Simulation summary

When a sheet of ZrSnSe4 in P2/m (2L) is calculated with WC, the calculated energy band gap is 0.00 eV. When hcp Al is calculated with DFT (r2SCAN), the N(E) within ~0.4 eV of EF is 0.402 states/eV per atom. When the (11-20) facet of ScAlO3 in R3c (d_slab = 10.1 Å) is calculated with PW91, the EA is 2.77 eV. We ran DFT (PBEsol) on the (10-10) facet of CrFeTe2 in P-3m1 (d_slab = 6.9 Å) and found that its avg. NN distance rNN is 2.578 angstrom, its slab thickness between the outermost nuclei is 5.841 angstrom and its minimum interatomic distance is 2.549 angstrom. We ran DFT (PBE) on Cr2MoO9 in Cmmm (remark: doubtful) and found that its N(E) within ~0.4 eV of EF is 0.339 states/eV per atom. We ran DFT (PBE) on a neutral Sb vacancy (next to 3 Se and 3 Te) in a sheet of GeSb2SeTe3 (28-atom cell, from the pure elements) (remark: doubtful: it includes the strain energy of another functional's geometry) and found that its formation enthalpy is 0.56 eV. We ran DFT (PBE) on Sn-site P (PSn) (10-fold site) in Au2CdHfSn2 in R3m (1 out of 8) and found that its a is 4.554 angstrom, its unit cell dimension c is 23.69 angstrom, its mean distance between the dopant and its 10 nearest neighbours is 3.129 angstrom and its relative change in volume per atom is 0.113 %. We ran DFT (PBE) on the (11-20) facet of SnGe4C in P3m1 (d_slab = 3.9 Å) and found that its VBM depth below vacuum is 4.51 eV. Experiment gives Mg2Ge (Fm-3m) a Debye temperature of 492 K (single crystal, from elastic constants). We ran DFT-LDA on cubic Mg2Ge and found that its longitudinal wave velocity of the polycrystalline aggregate is 6.193 km s⁻¹, its transverse wave speed cT in a polycrystalline solid is 3.883 km s⁻¹ and its Debye temperature (elastic) is 460.6 K. When Ni4AgCuSn2 in R-3m (+1.6% in-plane biaxial strain, (0001)-oriented (pseudocubic {111})) is calculated with DFT (PBEsol), the N(E) within ~0.4 eV of EF is 0.601 states/eV per atom. We ran r2SCAN+D3(BJ) on a sheet of GaS in P-6m2 (thickness 1 layer) and found that its EA is 3.73 eV. We ran DFT-LDA on P-site Se (SeP) in a sheet of PbPTe3 (1 out of 6) (remark: doubtful) and found that its net spin magnetisation per cell is 0.480 Bohr magnetons and its largest on-site spin moment is 0.098 Bohr magnetons. We ran DFT (PBEsol) on Pb6SeS2Te3 in Cm and found that its calculated energy band gap is 0.46 eV. We ran DFT (PBE) on the (10-10) surface of wurtzite GaP in P63mc (10.1 Å film) and found that its avg. NN distance rNN is 2.338 angstrom, its slab thickness between the outermost nuclei is 8.287 angstrom and its minimum interatomic distance is 2.271 angstrom. When a neutral vacant N site (VN) (site 1 of 6) in InAl2N3 in Cm (periodic cell with 36 atoms) is calculated with DFT-LDA, the mean outward displacement of first-shell atoms from the defect site is 0.065 angstrom and the max. displacement of host atoms is 0.602 angstrom. We ran DFT-LDA on the (110) facet of AlB2P3 in Cmc21 (d_slab = 10.3 Å) and found that its VBM depth below vacuum is 5.36 eV. We ran DFT-LDA on a neutral vacant As site (VAs) (next to 3 As, 2 Ta and 3 W) in TaWAs4 in Cm (36-atom supercell, elemental reference states) (remark: doubtful: it includes the strain energy of another functional's geometry) and found that its formation enthalpy is 2.54 eV. When a sheet of Cr2ICl5 is calculated with WC, the largest on-site spin moment is 2.697 Bohr magnetons. We ran DFT (PBEsol) on a neutral Te-on-S antisite defect (TeS) in Zn4Te2SeS in P-42m (32-atom supercell, elemental reference states) and found that its formation enthalpy is 0.64 eV. We ran AM05 on Hf2ZrTiN4 in Pmmm and found that its N(E) within ~0.4 eV of EF is 0.350 states/eV per atom. We ran PBE+D3(BJ) on Bi3SbTe6 in Pm and found that its calculated minimum direct energy gap is 0.153 eV. We ran DFT (PBE) on the (010) facet of FeTi2S2Se2 in C2/m (d_slab = 8.4 Å) (remark: doubtful: it includes the strain energy of another functional's geometry) and found that its E_surf is 0.80 J/m². When Mn2RuGe in Ama2 is calculated with RPBE (remark: doubtful: it includes the strain energy of another functional's geometry), the formation energy from the elements is -0.11 eV atom⁻¹. We ran PBE+D4 on the (10-10) facet of Al5InSb6 in P31m (d_slab = 13.1 Å) and found that its EA is 3.95 eV.